DFT results

1. GaZnAg2Pd4 (space group P4/mmm, tetragonal), at the lattice parameters of Pd4Ag2ZnHg: hybrid DFT (HSE06) density of states within about 0.2 eV of the Fermi level 0.270 states/eV per atom